2D PbSnTe2 (SnS prototype), top Sn+Te, bottom Pb+Te (geometry optimization started from a polar phase) was studied in r2SCAN+rVV10 (remark: not checked against measurements), where its effective charge of a metal atom over its polar displacement equals 6.2 e.
Within DFT (PBEsol), 1L PbGeSSe (SnS-type, top Ge/Se, bottom Pb/S) (geometry optimization started from a polar phase) (remark: not checked against measurements) is found to have an effective charge of a metal atom over its polar displacement of 5.1 e.
an SnS-type monolayer of SnGeSSe (Ge and Se above, Sn and S below) (relaxed from a polar start) was studied in r2SCAN+rVV10 (remark: not checked against measurements), where its effective charge of a metal atom over its polar displacement equals 4.5 e.
Within r2SCAN+rVV10, monolayer Pb2STe in the SnS structure, Pb and S on top, Pb and Te at the bottom (geometry optimization started from a polar phase) (remark: not checked against measurements; another form is lower than the polar one) is found to have an effective charge of a metal atom over its polar displacement of 4.0 e.